- tetragonal CuScAs2 in P4/nmm, no. 129: PBEsol formation energy -0.76 eV/atom